Within r2SCAN+D4, triclinic In₂Br₅Cl in P1 is found to have a low-frequency dielectric constant of 6.7.
Within RPA@r2SCAN, orthorhombic V₅Pb in Cmmm is found to have a ΔHf of 0.10 eV per atom.
Within SevenNet-0+D3(BJ) (machine-learned potential), SiSSe in C2/m (-4.5% biaxial strain in the (001) plane) is found to have a lowest zone-center optical phonon frequency (negative if imaginary) of 67.90 cm-1.
Within r²SCAN, Li3Te in Pm-3m is found to have a ρ(300 K) of 16.0 micro-ohm cm.